When orthorhombic Ga4NAs3 [Amm2] is calculated with GFN1-xTB (tight binding), the lowest optical phonon frequency at Γ (imaginary shown as negative) is 45.23 cm-1. We ran PBEsol on Sr2Lu2Cu2Se3S3 [Cm] (+3% uniaxial strain along [010], other dimensions held) and found that its lowest optical phonon frequency at Γ (imaginary shown as negative) is 48.98 cm-1, its ε_∞ (isotropic average) is 7.391 and its directionally averaged long-wavelength refractive index is 2.719.